Calculated properties

With HSE06, we obtain for AgAl2Cl7 (P2/c) a computed band-gap energy of 5.38 eV.

With DD-r²SCANH with spin-orbit coupling, we obtain for ZnSiO<sub>3</sub> ilmenite a computed band-gap energy of 7.52 eV.

Calculations on MgCoAl<sub>2</sub> (No. 136) with PBE yield a computed band-gap energy of 0.00 eV.

Calculations on LuHfTaO<sub>6</sub> (No. 2) with HSE06 yield a computed band-gap energy of 5.74 eV.